Calculated properties

According to GGA-PBEsol, Ag hopping between interstitial positions in 3C-SiC [F-43m] (path: the lowest for long-range travel, charge +1) (remark: a rival form or path lies close; not checked against measurements) has a ΔV_m (> 0 if the migration barrier rises under compression) of 0.4 Å^3, a rate of change of the diffusion barrier with equibiaxial tensile strain in the (001) plane, lowest value over orientations of -22 meV/%, a dE_m/dε for in-plane biaxial strain, (001) plane (ε > 0 in tension, max. over orientations) of 1 meV/%, a min. dE_m/dε over orientations (uniaxial stress ∥ [110], tensile ε > 0) of -135 meV/% and a (∂E_m/∂ε)_max over orientations, uniaxial stress along [110], tension positive of 111 meV/%.
According to ωB97M-V//r2SCAN+rVV10, the reaction Hf(NMe2)4 → HfC8H24N4(H)* (in which the surface's O-H bond parts, with what it took from the surface in brackets; Hf(NMe2)4 = tetrakis(dimethylamido)hafnium) at a full inhibitor layer of trichloro(propyl)silane (bound by Si(nPr)Cl3 + H* → SiC3H7Cl2* + HCl; 2.5 per nm²), less one molecule per cell, on amorphous HfO2 with 6.7 OH per nm² (1.19 nm² cell) (remark: not checked against measurements; a product has no bond to the surface, and might desorb; one patch of a glass that a learned potential made) has an E(adsorbed products) − E(separated reactants) of -1.16 eV.